DFT results

We ran RPBE on bcc Mo Σ5 (001) twist grain boundary containing C (Γ = 1/0.99 atoms/nm²) (remark: only its sign in r2SCAN was checked against measurements) and found that its change in Griffith work of interfacial separation per solute atom (Rice-Wang, negative if embrittling), solute kept at the site where cleavage finds it is 0.08 eV.